DFT results

Al2Se3 (P3m1), sheet, 2 layers by r2SCAN+rVV10 (remark: doubtful) → ionisation energy 6.86 eV